compound, symmetry, case, theory, remark, result
"AsH3 adsorbed on bare NiSi(010), in the setting Pnma, whose b is the shortest axis", -, "coverage 0.89 per nm², intact", vdW-DF2, "not checked against measurements; the thin slab distorts; the surface is metastable, as it has a lower form; at best metastable, as a reacted form is lower in r2SCAN+rVV10", "adsorption energy, negative when adsorption is favourable -0.36 eV"
monoclinic hafnium(IV) oxide, -, "complex of a fluorine dopant on an oxygen site and an aluminum dopant on a hafnium site (FO–AlHf), charge +1, spin 1/2, on the O site with 3 Hf at a mean 2.08 Å, about C1 symmetry, nucleus: O with 1 Al at 1.94 Å and 3 Hf at 2.23 to 2.67 Å, 2.4 Å from the atom with the most spin", DD-PBE0 on HSE06 geometries, "a lower, rearranged state exists", isotropic part of the ¹⁷O hyperfine tensor -29.9 MHz; ¹⁷O anisotropic hfi parameter (A∥ − a)/2 -29.7 MHz; ¹⁷O CQ -3.19 MHz; net unpaired spin inside the atomic Voronoi polyhedron 0.181 electrons
amorphous MgAl2O4, -, "reaction Mg-O + H2O → Mg-OH + H-O of one molecule with one Mg-O bond, at one 2.27 Å bond picked for a low transition state, with the attacked Mg bonded to 5 O, and the leaving O to 2 Al and 2 Mg at angles of 86°, 89° and 127° to the bond, at the transition state", r²SCAN+rVV10, a learned potential made the glass; other bonds change too, Mg(attacked)–O(leaving) distance 3.04 angstrom; separation between the Mg under attack and the incoming molecule's O 2.05 angstrom; distance between the O of the molecule and the transferred H 1.16 angstrom; distance of the transferred hydrogen atom from the leaving oxygen atom 1.31 angstrom
a-SiO2 with a surface OH coverage of 4.1 per nm², -, "reaction O-[C3H9Si]* + Ru(acac)3 → O-Ru(acac)2* + [C3H9Si]acac (Ru(acac)3 = tris(acetylacetonato)ruthenium) at a full inhibitor layer of (dimethylamino)trimethylsilane (bound by SiMe3(NMe2) + H* → SiC3H9* + C2H7N; 2.8 per nm²), less one molecule per cell,, 1.45 nm² cell, gas at 10 Pa", transition-state theory on rev-vdW-DF2//r²SCAN+rVV10, not checked against measurements; a higher saddle may lie on the way; crowded by its periodic images; one patch of a glass that a learned potential made; the slab has a lower form; with estimated vibrations, decadic logarithm of the rate coefficient in s⁻¹ for reaction out of the adsorbed state at 250 °C -24.7
elemental ruthenium (Ru), P6_3/mmc, "unsupported (0001) film with a thickness of 0.64 nm, made, 3 atomic layers, 300 K, current along [1-100]", r2SCAN meta-GGA, not checked against measurements, G_ball/W (ΔEF = -0.2 eV) 11.2 G₀/nm; G_ball/W (ΔEF = -0.1 eV) 12.0 G₀/nm; G_ball/W (ΔEF = +0.1 eV) 13.4 G₀/nm; G_ball/W (ΔEF = +0.2 eV) 13.8 G₀/nm
tetragonal (P42/nmc) HfO2:Sr with Sr at a cation-site fraction of 6.25% and compensating V_O at an O-site fraction of 3.12%, -, "clamped to the polar phase's (111) plane at +2% biaxial strain, in its own lowest orientation, one quasi-random Hf30Sr2O62 cell", r2SCAN meta-GGA, "not checked against measurements; the tetragonal cell is distorted, and is tetragonal only on average", "smallest pseudocubic lattice constant 5.122 angstrom; intermediate-length cell edge in the pseudocubic setting 5.130 angstrom; max(apc, bpc, cpc) 5.239 angstrom"
SiO2 on polar Al0.25Ga0.75N surfaces, -, N atom (bonded to 4 Al at 1.90 to 1.92 Å; 3.3 Å into the Al0.25Ga0.75N from the interface at the N face (000-1) of Al0.25Ga0.75N) in a stack, PBEsol ΔSCF on HSE06 geometries, atoms' shifts narrowly missed their lab check; one small model of the interface, N 1s binding energy shift relative to the average inside the Al0.25Ga0.75N layer -0.03 eV; initial-state N 1s binding-energy shift with respect to the average line position in the Al0.25Ga0.75N interior -0.46 eV; final-state (relaxation) component of the N 1s chemical shift referenced to the mean peak position inside the Al0.25Ga0.75N 0.43 eV
"a single Cu adatom at an A step (with a square microfacet), with Al in every second site of its edge, of Cu(111)", -, -, transition-state theory on r²SCAN+rVV10, "this method missed its lab check on barriers; the added element's arrangement is assumed; only a scale, as the barrier is under 3 kT", per-path rate constant for adatom hopping on the terrace at 25 °C 1.8e+11 s⁻¹; per-path rate constant for adatom hopping on the terrace at 100 °C 3e+11 s⁻¹; per-path rate constant for adatom hopping on the terrace at 250 °C 5.1e+11 s⁻¹; per-path rate constant for adatom hopping on the terrace at 400 °C 6.9e+11 s⁻¹
amorphous-phase InGaZnO4, -, "In atom (bonded to 5 O; 3.36 Å from the defect) at interstitial H (charge +1; as a hydroxyl; nearest metals Ga at 2.3 Å, Zn at 2.5 Å, Zn at 2.5 Å, In at 2.6 Å and Zn at 2.7 Å)", r2SCAN meta-GGA, "such values missed their lab check, which had only other elements; a learned potential made the glass", nuclear quadrupole interaction constant C_Q(¹¹⁵In) 230 MHz; asymmetry parameter η of the electric field gradient tensor 0.71
AlCl3 on TiN(111) capped by 1 ML O in the N lattice sites of the next layer, -, "coverage 1.08 per nm², intact", vdW-DF2, an idealized termination; a bond of the surface opens, length of the shortest adsorbate-to-surface Cl-Ti bond 2.39 angstrom
an O vacancy with added N near the interface of amorphous SiO2 on amorphous InGaZnO4, -, 6.4 Å into the amorphous InGaZnO4 from interface 1, HSE06 hybrid DFT, one site in one model; not checked against measurements, "binding energy Eb referenced to an isolated N atom, positive for a bound state, with the defect charge unchanged at 0 3.95 eV"
"mono-F-terminated Si(111), one F per top-layer Si", -, "etch step (*Si)2SiF2 + HF(g) → (*Si)SiF3 + *SiH (HF breaking the Si-Si back bond; once the site has reacted with 1 F2), 1.15 nm² cell", transition-state theory on HSE06-D3(BJ)//r²SCAN+rVV10 with a CCSD(T) cluster correction, r2SCAN+rVV10 missed its lab check on barriers; an adsorbed atom starts beneath the surface, "base-10 logarithm of the forward rate per unoccupied site in s⁻¹, from the gas at 1 Torr, 25 °C -20.6; base-10 logarithm of the forward rate per unoccupied site in s⁻¹, from the gas at 1 Torr, 250 °C -10.6; base-10 logarithm of the forward rate per unoccupied site in s⁻¹, from the gas at 1 Torr, 600 °C -5.3"
c-diindium trioxide, -, "nitrogen interstitial (N(i)), charge +2, C1 symmetry, local vibrational mode: the 2nd highest of 3, an asymmetric O-N-O stretch", r2SCAN meta-GGA, "its lab check passed, but had no case like this", harmonic ¹⁴N → ¹⁵N isotope shift for the defect N atom -20.0 cm^-1
tungsten aluminium boride MAB phase, -, "averaged over orientations, single crystal with fully diffuse surfaces", PBEsol + a Boltzmann size-effect model, not checked against measurements; its bulk resistivity comes from a calculation that missed its lab check, thin-film resistivity at 295 K and 5 nm thickness 59.9 μΩ cm; thin-film resistivity at 295 K and 10 nm thickness 44.9 μΩ cm; thin-film resistivity at 295 K and 20 nm thickness 36.6 μΩ cm; thin-film resistivity at 295 K and 50 nm thickness 31.6 μΩ cm
"fluorinated (0001)-oriented alpha-phase Al2O3, fluorine areal density 15.3×10¹⁴ cm⁻²", -, "reaction Al* + F* + Hacac(g) → Al(acac)* + HF(g) at a top Al atom (originally bonded to 3 O and 3 F), 1.37 nm² cell", rev-vdW-DF2//r²SCAN+rVV10, not checked against measurements, ΔE of ligand uptake 1.62 eV
amorphous Ga-Zn oxide (Ga:Zn = 1:2), -, "Zn atom (neighbours O at 1.92, 1.95, 2.00 and 2.12 Å; nearest metal Zn at 2.77 Å; 5.04 Å from the defect) at an O vacancy (charge +1; the missing O was bonded to 1 Ga and 3 Zn; nearest metals Ga at 2.0 Å, Zn at 2.1 Å, Zn at 2.3 Å, Zn at 2.4 Å and Zn at 3.5 Å)", r2SCAN meta-GGA, a learned potential made the glass; this form is never the stable one in HSE06, s-orbital spin population in the atom's PAW sphere 0.004 electrons; p-projected spin density integrated over the atomic PAW sphere 0.003 electrons; d contribution to the atomic spin moment inside the PAW sphere 0.001 electrons
"TiSi2 (Strukturbericht C54), (113) twin boundary, W on Ti site", -, "substituting for Ti 1.2 Å from the boundary plane, one solute atom per 0.72 nm², with a the shortest axis and c the longest", r2SCAN meta-GGA, not checked against measurements, "solute segregation energy, referenced to a substitutional site in bulk TiSi2 (negative values favour segregation) 0.02 eV"
the reaction cyclo[CH(O)CHCHCHCH]* → cyclo[CCHCH(O)CHCH]* + H* on W(110), -, -, harmonic transition-state theory on optB88-vdW//rev-vdW-DF2, the same calculation in rev-vdW-DF2 missed its lab check on barriers, "lg(k_fwd/s⁻¹) at 200 °C 5.4; lg(k_fwd/s⁻¹) at 300 °C 6.7; lg(k_fwd/s⁻¹) at 400 °C 7.7; log10 of the reverse rate constant in s⁻¹ at 300 °C, per site at unit coverages 4.3"
polar Pca2₁ phase of Hf0.5Zr0.5O2 with 3.12 cat.% Ca and compensating vacancies on 1.56% of O sites, -, "(001) film at -2% biaxial strain, one quasi-random Zr16Hf15CaO63 cell", DFT (PBEsol), not checked against measurements, "orientationally averaged static dielectric constant, clamped cell 22.9; low-frequency dielectric constant along the growth direction at constant strain 25.1; mean high-frequency relative permittivity 5.27; κ along the long axis a (static, fixed strain) 19.8; κ along b (static, fixed strain) 23.7; static relative permittivity εr along the polar c-axis at constant strain 25.1"
a free-standing (-111) film of 6 cation layers cut from monoclinic (P21/c) ZrO2, -, "bare, doped with 2 Al for Zr and 1 O vacancy per 44 Å² cell, dopants in the second cation layer", one-shot HSE06 on r²SCAN+rVV10 orbitals and geometries, not checked against measurements, Al solution energy referenced to α-Al2O3 and m-ZrO2 1.077 eV per Al
ScAl2, Fd-3m, scandium interstitial (Sc(i)), r2SCAN meta-GGA, not checked against measurements; its lowest form is Sc on Al's site plus Al interstitial; a lower path may exist, ΔVm -9.6 Å^3; ν0 (Vineyard) 23 THz; modulus of the transition state's imaginary vibrational frequency 1.5 THz
atomic nitrogen incorporated interstitially just below the Si-terminated (011) facet of IrSi, -, "axes b < a < c, 1.3 N atoms/nm², most stable site 2.15 to 4.3 Å deep", r²SCAN+rVV10 on rescaled rev-vdW-DF2 geometries, "the same calculation in rev-vdW-DF2 missed its lab check on pure metals; a whole plane shifted sideways, so it may depend on the slab's size", E_abs(N) vs. NH3(g) − 3/2 H2(g) (exothermic if < 0) 2.68 eV; ΔE vs. N(ads) 1.02 eV
AuAl2, Fm-3m, Al on Au's site paired with one Au vacancy, r²SCAN + transition-state theory with r²SCAN vibrations, this method missed its lab check on diffusion in compounds, "log₁₀ of the defect's own diffusivity (cm²/s, not multiplied by defect concentration) at 300 °C -15.7"
amorphous WO3 with 4.1 × 10¹⁴ OH/cm² (model of W native oxide), -, "reaction C4H9S* → C4H8 + S* + H* at a full inhibitor layer of butanethiol (bound by BuSH + OH* → C4H9S* + H2O; 4.1 per nm²), 1.46 nm² cell", transition-state theory on HSE06-D3(BJ)//r²SCAN+rVV10, r2SCAN+rVV10 missed its lab check on layers' densities and losses; one patch of a glass that a learned potential made; the loss may only thin the layer, "common logarithm of the net per-site reaction rate in s⁻¹ at 150 °C, competition from other reactions ignored -9.5; common logarithm of the net per-site reaction rate in s⁻¹ at 250 °C, competition from other reactions ignored -5.2; common logarithm of the net per-site reaction rate in s⁻¹ at 350 °C, competition from other reactions ignored -2.4; common logarithm of the net per-site reaction rate in s⁻¹ at 450 °C, competition from other reactions ignored -0.3"